With r2SCAN+rVV10, we obtain for octafluorocyclobutane adsorbed on bare Co(0001) (coverage 1.19 per nm², intact) a shortest nonbonded F···Co distance between adsorbate F and surface Co of 3.08 Å.